[r2SCAN+rVV10] C11b NbSi2 (space group I4/mmm): density = 5.66 g/cm^3, energy above the lowest-energy combination of other phases = 115 meV per atom, atomization energy per atom = 5.92 eV/atom, density of states at the Fermi energy = 0.28 per eV per atom; vs expt.: NbSi2 (P6222): density 5.69 g/cm³